Computed values

Calculations on an In atom (bonded to 5 O; 3.81 Å from the defect) at interstitial H (charge +1; as a hydroxyl; nearest metals Zn at 2.4 Å, Zn at 2.6 Å, In at 2.7 Å, Ga at 3.0 Å and In at 3.0 Å) in amorphous InGaZnO4 (cooled at 270 K/ps) with r²SCAN (remark: not checked against measurements; a learned potential made the glass; includes a lasting rearrangement of the glass; without the cell's charged background, about 0.2 eV higher per unit of positive charge; with the core hole its sign may differ) yield an initial-state In 1s binding-energy shift (relative to its element's mean in the defect-free film) of 0.32 eV and an initial-state In 1s binding-energy shift (relative to the same atom without the defect) of -0.04 eV.